Simulation summary

Q: What does r2SCAN+rVV10 on rev-vdW-DF2 geometries give for an ordered monolayer of the alkyne C6H10 (R-C≡CH → RCC* + ½ H2, R = butyl) on clean Au(111) single-crystal surface (3.92 molecules/nm², 2 per cell) (remark: not checked against measurements; without the herringbone reconstruction)?
A: The per-molecule reaction energy ΔEr (from the uncoated surface and gaseous reactant, ΔEr < 0 favorable) is -0.20 eV and the work function Φ of the uncoated substrate is 5.30 eV.

Task: estimate the rev-vdW-DF2 result for an ordered monolayer of the phosphonic acid C4H11O3P (R-PO(OH)2 → RPO3* + H2, R = butyl) on clean Pt(111) single-crystal surface (5 molecules/nm², 1 per cell) (remark: not checked against measurements).
Answer: per-molecule reaction energy ΔEr (from the uncoated surface and gaseous reactant, ΔEr < 0 favorable) -0.07 eV, grafting energy per unit area from the vapour onto the ungrafted surface (negative = favourable) -0.4 eV/nm² and work function Φ of the uncoated substrate 5.99 eV

Q: What does BEEF-vdW on rev-vdW-DF2 geometries give for an ordered monolayer of the alcohol C8H18O (R-OH → RO* + ½ H2, R = octyl) on clean Al(111) single-crystal surface (3.63 molecules/nm², 1 per cell) (remark: not checked against measurements; a thicker slab binds a little more weakly)?
A: The per-molecule reaction energy ΔEr (from the uncoated surface and gaseous reactant, ΔEr < 0 favorable) is -1.53 eV.

Q: What does rev-vdW-DF2 give for an ordered monolayer of the alcohol C8H18O (R-OH → RO* + H*, R = octyl, H* on a surface anion) on clean wurtzite ZnO(10-10) (4.47 molecules/nm², 3 per cell) (remark: not checked against measurements; protons moved, so the layer isn't quite the equation's product)?
A: The per-molecule reaction energy ΔEr (from the uncoated surface and gaseous reactant, ΔEr < 0 favorable) is -1.94 eV and the grafting energy per unit area from the vapour onto the ungrafted surface (negative = favourable) is -8.7 eV/nm².